{"compound": "Ca2AgWO6", "space_group": "P1", "method": "r²SCAN shifted to the HSE06 gap", "calculated absorption onset relative to the band gap [eV]": 0.07, "direct absorption edge (α = 10 μm⁻¹) [eV]": 1.92}
{"compound": "Ca11AlP9", "space_group": "Iba2", "method": "r2SCAN", "E_form [eV atom⁻¹]": -1.33}
{"compound": "pyrite-type CdS2", "space_group": "Pa-3", "method": "HSE06", "calculated band gap [eV]": 2.20}
{"compound": "CuMnTaO6", "space_group": "P42nm", "method": "r²SCAN+U", "calculated band gap [eV]": 0.68}